At the PBE+D3 level, a 2D sheet of Sb₂SeTe₂ (bilayer, one layer rotated by 180°, Te directly above Se) shows a theoretical smallest direct gap of 0.419 eV.
According to PBE+D3(BJ), a 2D sheet of GaInS₂ (bilayer, one layer rotated by 180°, S directly above Ga) (remark: doubtful) has an electron affinity of 4.24 eV.
According to WC, zinc-blende SiGe (F-43m) (1 + 1 superlattice) has a theoretical band gap of 0.52 eV. In experiments on Si0.5Ge0.5 (alloy, amorphous), the optical gap is 1.43 eV (film, hydrogenated a-Si,Ge:H, about 50 at.% Ge, magnetron sputtered, Tauc plot).
At the r²SCAN level, HfZrCo4 (F-43m) (1 + 1 superlattice) shows a density of 10.61 g/cm³, a mean distance to the nearest neighbour of 2.542 Å, a lattice constant a of 6.814 Å, a mean distance from Hf to its 16 nearest neighbours of 2.856 Å and a mean distance from Zr to its 16 nearest neighbours of 2.857 Å.
At the r²SCAN level, InCdCuMn (P4mm) shows a theoretical band gap of 0.00 eV.
At the PET-OMat-S (machine-learned potential) level, Ga₂Al₂P₂AsSb (C2) (1/1 superlattice) shows a shear modulus (Hill average) of 39.53 GPa, a Young's modulus (Hill average) of 98.53 GPa, a highest zone-centre vibration of the computed cell of 408.9 cm⁻¹, a Poisson's ratio (Hill average) of 0.246, a Vickers hardness (empirical estimate) of 5.969 GPa and a longitudinal speed of sound in a polycrystal of 5.434 km/s.
According to MACE-MPA-0+D3(BJ) (machine-learned potential), a sheet of SnS2 (two layers, parallel, S over S) has a binding energy of the two layers of 0.209 J/m².
According to PBE, AlWTiC (P6₃mc) has a density of states within about 0.4 eV of the Fermi level of 0.419 states/eV per atom.
At the r²SCAN level, a 2D sheet of molybdenum diselenide (bilayer, one layer rotated by 180°, Se directly above Mo) shows an ionization energy of 5.25 eV.
At the PET-OMat-S (machine-learned potential) level, HfTiN2 (C2/m) shows a volume of 10.8 Å³/atom.
According to PET-OMAD-S (machine-learned potential), VTi₂ZrSi₂Ge₂ (Pmmm) (2/2 superlattice) has a volume of 15.2 Å³/atom.
At the PBE level, Ta₂CN (P6̄m2) (1/1 superlattice) shows a density of states within about 0.4 eV of the Fermi level of 0.508 states/eV per atom.